Within ωB97M-V/SMD//B3LYP-D4, the second transition structure along the aqueous pathway for H₃PO₄-facilitated Si–N scission by water in silicon nitride modeled as a SiF₃-NHSiF₃ cluster (3 further explicit waters, etchant at 1 mol/L, associative path; at this point: Si-O forms and H transfer) is found to have a Wiberg bond index of the Si–N bond to the leaving group of 0.69, a net atomic charge of the silicon centre from intrinsic atomic orbitals of 1.98 e, an IAO partial charge of the leaving nitrogen atom of -1.21 e and a forming-bond Si–O Wiberg index of 0.09.
Within ωB97M-V/SMD//B3LYP-D4, the second transition state in the aqueous cleavage of the Si-N bond of SiH(OH)2-NHSiH3 (a cluster model of silicon nitride) by F⁻ with NH4⁺ (3 further explicit waters, etchant at 1 mol/L, its parts already together, associative path; at this point: H transfer) is found to have a Wiberg bond index of the Si–N bond to the leaving group of 0.49, a net atomic charge of the silicon centre from intrinsic atomic orbitals of 1.63 e and an IAO partial charge of the leaving nitrogen atom of -1.06 e.
Within ωB97M-V/SMD//B3LYP-D4, the transition state of the first step of aqueous silicon–nitrogen bond cleavage by H₃PO₄ in the silicon nitride model compound SiF₃–NHSi(NH₂)₃ (3 further explicit waters, etchant at 1 mol/L, associative path; at this point: Si-O forms) is found to have a Wiberg bond index of the Si–N bond to the leaving group of 0.78, a net atomic charge of the silicon centre from intrinsic atomic orbitals of 2.02 e, an IAO partial charge of the leaving nitrogen atom of -1.20 e and a forming-bond Si–O Wiberg index of 0.23.
Within ωB97M-V/SMD//B3LYP-D4, the transition state of the second step of aqueous silicon–nitrogen bond cleavage by HF₂⁻ in the silicon nitride model compound SiF₃–NHSiH₃ (1 further explicit water, etchant at 1 mol/L, associative path; at this point: Si-O forms and 2 H transfers) is found to have a Wiberg bond index of the Si–N bond to the leaving group of 0.55, a net atomic charge of the silicon centre from intrinsic atomic orbitals of 2.04 e and an IAO partial charge of the leaving nitrogen atom of -1.01 e.
the second reaction intermediate of Si–N bond cleavage by H2O, assisted by H₃PO₄, in the Si(NH₂)(OH)₂-NH₂ cluster model of silicon nitride in water (3 further explicit waters, etchant at 1 mol/L, associative path; at this point: adduct) was studied in ωB97M-V/SMD//B3LYP-D4, where its Wiberg bond index of the Si–N bond to the leaving group equals 0.74 and its IAO partial charge of the leaving nitrogen atom equals -1.01 e.
the first intermediate in the aqueous cleavage of the Si-N bond of SiF₃-NHSiH₃ (a cluster model of silicon nitride) by F⁻ (2 further explicit waters, etchant at 1 mol/L, associative path; at this point: adduct) was studied in ωB97M-V/SMD//B3LYP-D4, where its Wiberg bond index of the Si–N bond to the leaving group equals 0.78, its net atomic charge of the silicon centre from intrinsic atomic orbitals equals 2.00 e and its IAO partial charge of the leaving nitrogen atom equals -1.20 e.
the second transition state in the aqueous cleavage of the Si-N bond of SiF3-NHSiH3 (a cluster model of silicon nitride) by H3PO4 (6 further explicit waters, etchant at 1 mol/L, associative path; at this point: H transfer) was studied in ωB97M-V/SMD//B3LYP-D4, where its Wiberg bond index of the Si–N bond to the leaving group equals 0.63, its net atomic charge of the silicon centre from intrinsic atomic orbitals equals 2.00 e and its IAO partial charge of the leaving nitrogen atom equals -1.07 e.
Within ωB97M-V/SMD//B3LYP-D4, the third intermediate in the aqueous cleavage of the Si-N bond of SiF3-NHSi(NH2)3 (a cluster model of silicon nitride) by water (3 further explicit waters, in pure water, associative path; at this point: adduct) is found to have a Wiberg bond index of the Si–N bond to the leaving group of 0.44, a net atomic charge of the silicon centre from intrinsic atomic orbitals of 2.01 e, an IAO partial charge of the leaving nitrogen atom of -0.95 e and a new-bond Si–O Wiberg index of 0.74.
the fourth intermediate in the aqueous cleavage of the Si-N bond of Si(NHSiH3)(NH2)2-NHSiH3 (a cluster model of silicon nitride) by water (3 further explicit waters, in pure water, associative path; at this point: adduct) was studied in ωB97M-V/SMD//B3LYP-D4, where its Wiberg bond index of the Si–N bond to the leaving group equals 0.67, its net atomic charge of the silicon centre from intrinsic atomic orbitals equals 1.72 e, its IAO partial charge of the leaving nitrogen atom equals -1.20 e and its new-bond Si–O Wiberg index equals 0.89.
Within ωB97M-V/SMD//B3LYP-D4, the seventh transition state in the aqueous cleavage of the Si-N bond of Si(NH2)3-N(SiH3)2 (a cluster model of silicon nitride) by water (helped by H3PO4) (3 further explicit waters, etchant at 1 mol/L, associative path; at this point: Si-N breaks) is found to have a Wiberg bond index of the Si–N bond to the leaving group of 0.14, a net atomic charge of the silicon centre from intrinsic atomic orbitals of 1.78 e and an IAO partial charge of the leaving nitrogen atom of -1.16 e.
Within ωB97M-V/SMD//B3LYP-D4, the second transition state in the aqueous cleavage of the Si-N bond of Si(NH2)3-NH2 (a cluster model of silicon nitride) by acid hydrolysis with H3O⁺ (no further explicit waters, etchant at 1 mol/L, associative path; at this point: Si-N breaks) is found to have a Wiberg bond index of the Si–N bond to the leaving group of 0.10, a net atomic charge of the silicon centre from intrinsic atomic orbitals of 1.82 e and an IAO partial charge of the leaving nitrogen atom of -0.85 e.
the fourth transition state in the aqueous cleavage of the Si-N bond of Si(NH2)(OH)2-N(SiH3)2 (a cluster model of silicon nitride) by two HF (3 further explicit waters, etchant at 1 mol/L, its parts already together, associative path; at this point: 3 H transfers) was studied in ωB97M-V/SMD//B3LYP-D4, where its Wiberg bond index of the Si–N bond to the leaving group equals 0.53, its net atomic charge of the silicon centre from intrinsic atomic orbitals equals 1.84 e and its IAO partial charge of the leaving nitrogen atom equals -1.26 e.
Within ωB97M-V/SMD//B3LYP-D4, the second transition state in the aqueous cleavage of the Si-N bond of Si(CH2SiH3)(OH)2-NHSiH3 (a cluster model of SiCN) by HF with H3PO4 (3 further explicit waters, etchant at 1 mol/L, its parts already together, associative path; at this point: Si-N breaks) is found to have a Wiberg bond index of the Si–N bond to the leaving group of 0.08, a net atomic charge of the silicon centre from intrinsic atomic orbitals of 1.88 e and an IAO partial charge of the leaving nitrogen atom of -1.01 e.
Within ωB97M-V/SMD//B3LYP-D4, the first intermediate in the aqueous cleavage of the Si-N bond of Si(NH2)(OH)2-NH2 (a cluster model of silicon nitride) by water (helped by NH3) (3 further explicit waters, etchant at 1 mol/L, associative path; at this point: adduct) is found to have a Wiberg bond index of the Si–N bond to the leaving group of 0.35, a net atomic charge of the silicon centre from intrinsic atomic orbitals of 1.78 e and an IAO partial charge of the leaving nitrogen atom of -0.76 e.
the initial intermediate in the rupture of the Si-N bond of SiF₃-NHSiF₃, a molecular model of silicon nitride, by the OH⁻ anion in water (3 further explicit waters, etchant at 1 mol/L, associative path; at this point: adduct) was studied in ωB97M-V/SMD//B3LYP-D4, where its Wiberg bond index of the Si–N bond to the leaving group equals 0.68, its net atomic charge of the silicon centre from intrinsic atomic orbitals equals 1.97 e, its IAO partial charge of the leaving nitrogen atom equals -1.22 e and its new-bond Si–O Wiberg index equals 0.71.
the second transition state in the aqueous cleavage of the Si-N bond of Si(NH2)(OH)2-NH2 (a cluster model of silicon nitride) by F⁻ with NH4⁺ (3 further explicit waters, etchant at 1 mol/L, its parts already together, associative path; at this point: H transfer) was studied in ωB97M-V/SMD//B3LYP-D4, where its Wiberg bond index of the Si–N bond to the leaving group equals 0.59, its net atomic charge of the silicon centre from intrinsic atomic orbitals equals 1.83 e and its IAO partial charge of the leaving nitrogen atom equals -0.90 e.